Simulation summary

At the r2SCAN+rVV10 level, trigonal Sn3Nb2SSe9 (P3m1, #156) (biaxially strained by +1.5% in the (0001) plane) shows a strain perpendicular to the (0001) plane of -1.057 %. At the DFT (PBEsol) level, rhombohedral In4ZnP4S (R3m, #160) shows an atomic volume of 24.3 Å³ per atom.